With SOGGA, we obtain for the (010) surface of TiVO4 [Imm2] (3.8 Å film) (remark: doubtful) a magnetic moment of 0.12 μB/atom. With HISS, we obtain for the (010) surface of Fe3Si4 [C2/m] (3.6 Å film) a magnetic moment of 1.21 μB/atom. With HSE12s, we obtain for the (010) surface of Ba2RuO2Se2 [C2/m] (6.0 Å film) a magnetic moment of 0.24 μB/atom. With r2SCAN+rVV10, we obtain for Hf4Zr4Ir4Co3Ni [P-43m] (remark: not the ground state) a magnetic moment of 0.35 μB/atom. With DFT (r2SCAN), we obtain for IrFe3Ru5 [Imm2] a magnetic moment of 0.83 μB/atom. Calculations on La3YNi14 [R3m] with DFT-PBEsol yield a magnetic moment of 0.11 μB/atom. With DFT (r2SCAN), we obtain for a (11-20)-oriented surface of Fe2Ni5 [R-3m] (4.9 Å thick layer) a magnetic moment of 1.43 μB/atom. Calculations on Cs2CuMnCl6 [I4/mmm] with M06-SX (remark: doubtful) yield a magnetic moment of 0.40 μB/atom.